[r²SCAN] Th₂Al₂C₃ (space group Pnnm, No. 58), point defect Zr_Th, site fraction 1/8: density of states within about 0.4 eV of the Fermi level = 0.122 states/eV per atom